[r²SCAN] Co3Si in Pm-3m, #221: electronic density of states near the Fermi level (within about 0.4 eV) = 0.873 states/eV per atom, spin polarisation in the vicinity of the Fermi level = -50.33 %, highest Γ-point phonon frequency of the simulation cell = 351.7 cm^-1, largest on-site spin moment = 1.566 Bohr magnetons